- ordered PbSe₀.₅S₀.₅ [P4/mmm]: DFT (LDA) (remark: doubtful: it includes the strain energy of another functional's geometry) energy relative to the composition-weighted average of PbSe and PbS in their Fm3̄m forms 13.49 meV atom⁻¹
- ordered PbSe₀.₇₅S₀.₂₅ [Pm3̄m]: DFT (LDA) (remark: doubtful: it includes the strain energy of another functional's geometry) energy relative to the composition-weighted average of PbSe and PbS in their Fm3̄m forms 9.761 meV atom⁻¹